Simulation summary

Compound & Symmetry & Functional & Remark & Result \\
\hline
PaTaO5 & C2/c & r²SCAN & - & mean electron mass 1.10 electron masses \\
RbNpNbO6 & Imma & r²SCAN & - & calculated least direct gap 1.83 eV; calculated band gap with spin-orbit coupling 1.57 eV \\
Sr$_3$VSi$_2$O$_8$ & P$\bar{3}$m1 & r²SCAN+U & - & calculated least direct gap 3.02 eV \\
Fe4PdPt3 & Pmmm & r²SCAN & - & elastic constant (C44) 139 GPa; elastic constant (C55) 102 GPa; elastic constant (C66) 102 GPa \\
C10H8CuN2O6V2 & P-1 & r²SCAN+rVV10 & - & mean spins with what they induce (Cu) 1 μB \\
Ti$_2$S$_3$ (dititanium trisulfide) & Cc & r²SCAN & - & electrons per atom (filled shells, Ti 3d) 2.8; band centre from the Fermi level (filled shells, Ti 3d) -3.12 eV; electrons per atom (filled shells, S 3p) 4.6; band centre from the Fermi level (filled shells, S 3p) -4.17 eV \\
LaZrSbO$_6$ & P$\bar{3}$1c & r²SCAN & - & field gradient Vzz (O) 7.01 ×10²¹ V/m²; field gradient's asymmetry (O) 0.23; quadrupole coupling size (O) 4.34 MHz; highest NQR line (O) 1.29 MHz \\
CsVMo$_2$O$_8$ & P$\bar{3}$m1 & r²SCAN+U & - & density 3.68 g/cm³ \\
RbInSnAs$_2$ & C2/m & HSE & - & calculated least direct gap 0.62 eV; calculated band gap with spin-orbit coupling 0.44 eV; calculated least direct gap with spin-orbit coupling 0.61 eV \\
YBi$_2$TaO$_7$ & Imma & r²SCAN & - & electrons per atom (filled shells, Ta 5d) 2.3; band centre from the valence band top (filled shells, Ta 5d) -4.15 eV; electrons per atom (filled shells, O 2p) 5.0; band centre from the valence band top (filled shells, O 2p) -2.54 eV \\
Ca3MgNi2 & C2/m & r²SCAN+rVV10 & - & mean Bader charge (Ca) 1.02 e; mean Bader charge (Mg) 0.92 e; mean Bader charge (Ni) -1.99 e \\
Pb$_3$P$_4$O$_{13}$ & P$\bar{1}$ & r²SCAN & - & elastic constant (C24) 12.2 GPa; elastic constant (C25) -0.2 GPa; elastic constant (C26) -8.2 GPa; elastic constant (C34) -4.4 GPa; elastic constant (C35) -1.3 GPa; elastic constant (C36) 8.8 GPa \\
C$_{14}$H$_{13}$NO$_5$ & P$\bar{1}$ & r²SCAN+rVV10 & - & energy above hull 333 meV/atom; cohesive energy 4.97 eV/atom; density 1.53 g/cm³ \\
Nb$_4$C$_2$SbS & P$\bar{6}$m2 & r²SCAN & - & unscreened plasma energy of free electrons 4.60 eV; least unscreened plasma energy over polarisations 3.81 eV; lowest plasmon 21.37 eV; plasmonic quality −ε1/ε2 at 633 nm 0.42; sunlight absorbed by an opaque piece 37 %; daylight through a 10 nm film 26 % \\
Rb2CuScBr6 & Fm-3m & r²SCAN+rVV10 & - & electrons per atom (filled shells, Rb 4p) 6.0; band centre from the valence band top (filled shells, Rb 4p) -10.83 eV; electrons per atom (filled shells, Cu 3d) 9.9; band centre from the valence band top (filled shells, Cu 3d) -0.63 eV; electrons per atom (filled shells, Sc 3d) 1.6; electrons per atom (filled shells, Br 4p) 5.6 \\
La$_2$IrTe & R$\bar{3}$m & r²SCAN+rVV10 & metallic, and in good metals electrons carry most of the heat & bulk over shear modulus 2.27; longitudinal sound speed 3.67 km/s; transverse sound speed 1.93 km/s; mean sound speed 2.16 km/s; Debye temperature 207 K; minimum lattice thermal conductivity 0.44 W/(m K) \\